First-principles data

We ran HSE06 on r2SCAN+rVV10 geometries on Pca2₁ ZrO2 with Sr on 6.25% and Nb on 12.5% of the cation sites (zero stress, single Zr26Nb4Sr2O64 SQS cell, homogeneous polarization switching with polar and spacer layers interchanged) and found that its theoretical bandgap energy (at the transition state) is 4.52 eV.
We ran r2SCAN with half a core hole on an O atom (neighbours Ga at 1.82 Å (which has 4 O), Ga at 1.85 Å (4 O), Zn at 2.08 Å (4 O)) in non-crystalline Ga-Zn oxide of metal composition Ga:Zn = 5:1 (melt-quench model no. 7, without defects, 1 eV smearing, energy calibration from the experimental ZnO peak position) (remark: not checked against measurements; a learned potential made the glass) and found that its O K-edge XAS peak cross-section (1st of 2 peaks) is 1.40 Mb and its O K-edge absorption cross section at the 2nd of 2 peaks is 0.43 Mb.
We ran HSE on Cl on O's site in Cu2O (Pn-3m) (net spin 1 μB at charge 0 and 0 μB at charge -1, in a metastable form at charge 0) (remark: it has rearranged away from the named sites; one charge is never the lowest (negative U); one vibration describes it poorly; such values missed their lab check) and found that its mean number of phonons emitted (Huang–Rhys factor) on relaxing in charge state 0 from the charge -1 geometry is 30, its effective phonon frequency ħΩ for charge state 0 in the 0/-1 configuration coordinate diagram is 8 meV, its mean number of phonons emitted (Huang–Rhys factor) on relaxing in charge state -1 from the charge 0 geometry is 28, its effective phonon frequency ħΩ for charge state -1 in the 0/-1 configuration coordinate diagram is 7 meV, its photoluminescence linewidth at 0 K for recombination of a conduction-band electron with the defect in charge state 0 is 0.13 eV and its PL FWHM (0 K, hole capture, initial charge -1) is 0.13 eV.
We ran r2SCAN+rVV10 on the band of the twist of NH2 bonded to N and Rh (mixed with the rock of NH2 bonded to N and Rh; one mode per cell) at the reacting site after the step N2H4 → NHNH2* + H* (N2H4 dissociates at a bond to H) on bare Rh(111) (1.0 nm² cell) (remark: the product may have lower forms) and found that its proportion of the band due to the named motion is 69 %.
When wurtzite-type AlN with yttrium substituted on 33.3% of the cation sites ((0001) film, +2% biaxial strain, one Al32Y16N48 SQS, lowest-barrier unconstrained switching path found, 48 f.u.) is calculated with HSE06 on r2SCAN+rVV10 geometries (remark: not checked against measurements), the ΔEsw (switching barrier) is 29.5 meV per formula unit.
We ran PBEsol on r2SCAN geometries on interstitial Zn in amorphous Si2N2O (in charge state +2, EF = (E_VBM + E_CBM)/2, averaged over the most favourable site per cell) (remark: not checked against measurements; a learned potential made the glass; the guest binds to a flaw of the glass in some cells) and found that its E_sol (ref. bulk Zn) is 2.17 eV and its E_sol (ref. free Zn atom) is 0.59 eV.
When a Zn atom (bonded to 4 O; to 3 O without the defect; 3.81 Å from the defect) at an O vacancy (charge 0; the missing O was bonded to 2 Ga and 1 Zn; nearest metals Ga at 1.5 Å, Ga at 1.6 Å, Zn at 3.3 Å, Ga at 3.3 Å and Ga at 3.5 Å) in amorphous Ga-Zn oxide (Ga:Zn = 2:1) is calculated with r²SCAN (remark: such values missed their lab check; a learned potential made the glass), the ⁶⁷Zn NQCC (C_Q) is 17.3 MHz and the asymmetry ηQ of the quadrupole coupling tensor is 0.48.
When O interstitial migration in zirconium disilicide (Cmcm, No. 63) (rate-limiting transition state for 3D diffusion, O with 1 Si and 2 Zr neighbors) is calculated with r²SCAN, the shortest O-Si interatomic distance is 1.65 Å, the shortest O-Zr interatomic distance is 2.11 Å, the distance from O to the nearest ideal Si lattice site is 1.31 Å and the site-to-site distance d for the O jump is 1.69 Å.
When the gas-phase ligand exchange Cu(hfac)(cod) + AlH3 → CuH(cod) + AlH2(hfac) (cod: 1,5-cyclooctadiene, hfac: hexafluoroacetylacetonate) is calculated with ωB97X-D3(BJ), the molar reaction entropy ΔrS at T = 298 K and p = 1 bar is 33.1 J/(mol K) and the zero-point energy correction to the reaction enthalpy is 5.0 kJ/mol.
When an O atom (neighbours Ga at 1.83 Å (which has 4 O), Zn at 2.00 Å (4 O), Zn at 2.01 Å (4 O), Zn at 2.30 Å (5 O)) in non-crystalline Ga-Zn oxide of metal composition Ga:Zn = 1:5 (melt-quench model no. 1, without defects, 1 eV smearing, energy calibration from the experimental ZnO peak position) is calculated with r2SCAN with half a core hole (remark: not checked against measurements; a learned potential made the glass), the O K-edge XAS peak cross-section (1st of 2 peaks) is 1.30 Mb and the O K-edge absorption cross section at the 2nd of 2 peaks is 1.04 Mb.
We ran transition-state theory on RPBE with r2SCAN+rVV10's prefactor on Mn/Mg(0001) (single adatom, B step, triangular microfacet) (remark: the same calculation in r2SCAN+rVV10 missed its lab check on barriers; the prefactor is assumed, and may be tenfold off; only a scale, as the barrier is under 3 kT) and found that its rate constant k(25 °C) per path for descent of the step by the exchange mechanism is 6e+11 s⁻¹, its rate constant k(100 °C) per path for descent of the step by the exchange mechanism is 6.7e+11 s⁻¹, its rate constant k(250 °C) per path for descent of the step by the exchange mechanism is 7.6e+11 s⁻¹ and its rate constant k(400 °C) per path for descent of the step by the exchange mechanism is 8.1e+11 s⁻¹.
When RuCl2(CO)3(ads) → RuCl2(CO)2(ads) + CO(ads) on Cl-covered Ru(0001), initial Cl coverage 3.9 atoms nm⁻² (simulation cell of 1.02 nm² in the surface plane) is calculated with RPBE//rev-vdW-DF2 (remark: the layer rearranges into a higher form than its reference, and a lower one may exist; the saddle has no imaginary mode on a rigid slab), the forward activation barrier from the adsorbed reactant is 0.33 eV.